DFT results

With LDA, we obtain for orthorhombic NaCuCd4In2S8 [Amm2] (remark: doubtful: it includes the strain energy of another functional's geometry) an enthalpy of mixing ΔH_mix from the Fmm2 end members NaCd2InS4 and CuCd2InS4 of 13.26 meV/atom.